{"compound": "TiSn2Se6", "space_group": "R-3", "system": "neutral Ti-on-Sn antisite defect (Ti_Sn), 36 atoms/cell", "method": "PBE+D3(BJ)", "mean outward shift of the defect site's first shell of neighbours [Å]": -0.150, "largest shift of a host atom [Å]": 0.214}
{"compound": "Ti3CN2", "space_group": "P21/m", "system": "neutral Ti vacancy defect (Vac_Ti) (next to 2 C and 4 N), 24 atoms/cell", "method": "DFT-LDA", "mean outward shift of the defect site's first shell of neighbours [Å]": 0.064, "largest shift of a host atom [Å]": 0.084}
{"compound": "ThAgPO", "space_group": "P4/nmm", "system": "neutral Th vacancy, 32-atom cell", "method": "r²SCAN", "mean outward shift of the defect site's first shell of neighbours [Å]": 0.242, "largest shift of a host atom [Å]": 0.242}
{"compound": "TaNbN2", "space_group": "P-6m2", "system": "neutral N vacancy defect (Vac_N), 48 atoms/cell", "method": "r²SCAN", "mean outward shift of the defect site's first shell of neighbours [Å]": -0.005, "largest shift of a host atom [Å]": 0.047}
{"compound": "Si6C5Ge", "space_group": "Pmm2", "system": "neutral Ge-on-C antisite defect (Ge_C) (site 1 of 3), 48 atoms/cell", "method": "r²SCAN", "mean outward shift of the defect site's first shell of neighbours [Å]": 0.296, "largest shift of a host atom [Å]": 0.407}
{"compound": "Pb3ZrTi2O9", "space_group": "Cm", "system": "neutral Pb vacancy defect (Vac_Pb) (5-fold site), 30 atoms/cell", "method": "GGA-PBEsol", "mean outward shift of the defect site's first shell of neighbours [Å]": 0.139, "largest shift of a host atom [Å]": 0.557}
{"compound": "CaZnPI", "space_group": "R3m", "system": "neutral Zn vacancy, 28-atom cell", "method": "GGA-PBE", "mean outward shift of the defect site's first shell of neighbours [Å]": 0.132, "largest shift of a host atom [Å]": 0.136}
{"compound": "TiPtSe4", "space_group": "P-3m1", "system": "neutral Se vacancy (next to 3 Pt), 24-atom cell", "method": "PBE+D3(BJ)", "mean outward shift of the defect site's first shell of neighbours [Å]": 0.009, "largest shift of a host atom [Å]": 0.046}
{"compound": "In7P5As2", "space_group": "P1", "system": "neutral P vacancy defect (Vac_P) (site 3 of 3), 28 atoms/cell", "method": "GGA-PBEsol", "mean outward shift of the defect site's first shell of neighbours [Å]": -0.303, "largest shift of a host atom [Å]": 0.437}
{"compound": "CrFeB4", "space_group": "P-6m2", "system": "neutral B vacancy defect (Vac_B) (site 1 of 2), 24 atoms/cell", "method": "GGA-PBEsol", "mean outward shift of the defect site's first shell of neighbours [Å]": 0.015, "largest shift of a host atom [Å]": 0.041}
{"compound": "YScIn2N4", "space_group": "R-3m", "system": "neutral Sc-on-Y antisite defect (Sc_Y), 32 atoms/cell", "method": "GGA-PBE", "mean outward shift of the defect site's first shell of neighbours [Å]": -0.068, "largest shift of a host atom [Å]": 0.068}
{"compound": "cubic Laves phase SrPd2", "system": "neutral Pd vacancy defect (Vac_Pd), 24 atoms/cell", "method": "GGA-PBE", "mean outward shift of the defect site's first shell of neighbours [Å]": 0.008, "largest shift of a host atom [Å]": 0.030}
{"compound": "MgZnGa4O8", "space_group": "F-43m", "system": "neutral Ga vacancy, 28-atom cell", "method": "GGA-PBEsol", "mean outward shift of the defect site's first shell of neighbours [Å]": 0.192, "largest shift of a host atom [Å]": 0.224}
{"compound": "Mo2S3Se", "space_group": "P3m1", "system": "neutral S vacancy defect (Vac_S) (site 2 of 3), 24 atoms/cell", "method": "PBE+D3(BJ)", "mean outward shift of the defect site's first shell of neighbours [Å]": -0.029, "largest shift of a host atom [Å]": 0.036}
{"compound": "Nb2VSi6", "space_group": "C222", "system": "neutral Nb-on-vanadium antisite defect (Nb_V), 36 atoms/cell", "method": "GGA-PBEsol", "mean outward shift of the defect site's first shell of neighbours [Å]": 0.042, "largest shift of a host atom [Å]": 0.056}
{"compound": "Mg2SSe", "space_group": "R3m", "system": "neutral Se-on-S antisite defect (Se_S) (site 2 of 2), 32 atoms/cell", "method": "r²SCAN", "mean outward shift of the defect site's first shell of neighbours [Å]": 0.081, "largest shift of a host atom [Å]": 0.107}